DFT results

crystal, symmetry, system, method, magnetization M [Bohr magnetons per atom]
monoclinic BaCoTe₂O₈(100) slab, "C2/m, #12", 12.7 Å film, HISS, 0.25